KLaC2O6 (Pmn21), (100) surface, 5.1 Å film by PBE+D3(BJ) -> VBM depth below vacuum 5.77 eV
low quartz (silica), (0001) surface plane, 5.5 Å film by DFT-PBEsol -> VBM depth below vacuum 8.45 eV [measured: SiO2 (amorphous): ionisation energy 9.4 eV]
Zn5S3SeTe (Imm2), (100) surface, 5.9 Å film by DFT-HSE06 -> VBM depth below vacuum 5.62 eV
LiGaCl4 (C2/m), sheet, 1 layer by PBE+D3(BJ) -> VBM depth below vacuum 7.79 eV
molybdenum sulfide selenide (C2/m), 2D form, 2 layers by PBE+D3(BJ) -> VBM depth below vacuum 5.20 eV
(100)-oriented CaFe2PAs surface (I4mm), 3.9 Å film by DFT-PBE (remark: doubtful) -> VBM depth below vacuum 4.71 eV
(100)-oriented Zn3O2S surface (Imm2), 7.0 Å film by DFT-PBE -> VBM depth below vacuum 6.06 eV
Hg3SeTe2 (P3m1), (11-20) surface, 9.1 Å film by DFT-HSE06 -> VBM depth below vacuum 5.45 eV
(11-20)-oriented InGaAlP3 surface (P3m1), 7.9 Å film by DFT-PBE -> VBM depth below vacuum 5.40 eV
GeSi2C2Sn (P3m1), (11-20) surface, 3.5 Å film by DFT-PBEsol -> VBM depth below vacuum 5.09 eV
Zn2SSe (P3m1), (11-20) surface, 9.9 Å film by DFT-PBE -> VBM depth below vacuum 5.90 eV
(10-10)-oriented AlIn2Ga3As6 surface (P31m), 12.3 Å film by HSE06@PBE -> VBM depth below vacuum 5.32 eV